DFT results

Sn substituting for In close to the interface between amorphous Al2O3 and bixbyite In2O3(001) (in bixbyite In2O3, 3.7 Å from interface 1) was studied in TASK (remark: one site in one model; shallow levels aren't counted), where its charge state q of lowest formation energy for E_F from VBM to CBM of bixbyite In2O3 equals 1 e.